DFT results

1. SSeSn (P3m1, no. 156), +2.4% biaxial strain in (0001), no Poisson relaxation: CHGNet 0.3.0+D3(BJ) (machine-learned potential) E_strain 6.931 meV atom⁻¹, average in-plane stress (tensile positive) 1.817 GPa
2. ordered Hf0.25Ti0.75O2 (C2/m, no. 12), -0.8% strain applied along the [001] axis: PET-OMat-S (machine-learned potential) E_strain 0.317 meV atom⁻¹, axial stress under uniaxial loading (tensile positive) -1.104 GPa
3. Cr2NiSe4 (Fd-3m, no. 227), -1.5% strain applied along the [001] axis: MACE-MPA-0 (machine-learned potential) E_strain 0.952 meV atom⁻¹, axial stress under uniaxial loading (tensile positive) -1.022 GPa
4. AlAs2In5P4 (P3m1, no. 156), -3% biaxial strain in (0001), no Poisson relaxation: GFN1-xTB (tight binding) E_strain 22.80 meV atom⁻¹, average in-plane stress (tensile positive) -5.018 GPa
5. As3Ga2In2Sb (Pm, no. 6), biaxial ε_∥ = +2%, (001) plane: PBEsol E_strain 7.324 meV atom⁻¹, average in-plane stress (tensile positive) 2.154 GPa
6. O8SiWZr2 (R3m, no. 160), +0.75% strain applied along the [0001] axis: r2SCAN E_strain 0.285 meV atom⁻¹, axial stress under uniaxial loading (tensile positive) 0.518 GPa
7. HfN6Zr5 (P-6m2, no. 187), shear strain of +0.75% between the [0001] and [1-100] directions: PET-OMat-S (machine-learned potential) E_strain 0.246 meV atom⁻¹, shear stress τ 0.812 GPa
8. ordered Ge0.9Si0.1 (R3m, no. 160), biaxial ε_∥ = -1.2%, (0001) plane: PBEsol E_strain 3.479 meV atom⁻¹, average in-plane stress (tensile positive) -2.140 GPa
9. ordered W0.5Mo0.5Te2 (P-3m1, no. 164), +2% strain applied along the [0001] axis: rev-vdW-DF2 E_strain 1.145 meV atom⁻¹, axial stress under uniaxial loading (tensile positive) 0.758 GPa
10. pre-perovskite PbTiO3 (I4/m), +0.75% biaxial strain in the (001) plane: PBEsol E_strain 0.218 meV atom⁻¹, average in-plane stress (tensile positive) 0.632 GPa
11. GaAlAsSb (R3m), +2% biaxial strain in the (0001) plane: PET-MAD-S 1.6+D3(BJ) (machine-learned potential) E_strain 8.166 meV atom⁻¹, average in-plane stress (tensile positive) 2.519 GPa
12. MoO9W2 (Cmmm, no. 65), +3.6% biaxial strain in (001), no Poisson relaxation: PBEsol (remark: doubtful) E_strain 51.06 meV atom⁻¹
13. HfNbTi2O8 (Cmm2), +3% shear strain between [100] and [001]: SevenNet-0 (machine-learned potential) E_strain 2.829 meV atom⁻¹, shear stress τ 2.602 GPa
14. BeNi (Pm-3m, no. 221), biaxial ε_∥ = -1.6%, (001) plane: PBEsol (remark: doubtful) E_strain 1.442 meV atom⁻¹
15. Mo2SSe3 (P-3m1), -0.8% biaxial strain in the (0001) plane: GFN1-xTB (tight binding) (remark: doubtful: it relaxed to a cell whose proportions differ from the given one's by over 8%) E_strain 1.255 meV atom⁻¹, average in-plane stress (tensile positive) -1.308 GPa
16. ordered W0.5Mo0.5O3, sheet, isotropic in-plane strain of -2%: PBE E_strain 12.94 meV atom⁻¹, average in-plane stress (tensile positive) -5.530 N/m